Simulation summary

At the PBEsol level, Ag4CaBi2 [C2/m] shows an average distance from the Ag site to its first coordination shell of 2.973 Å.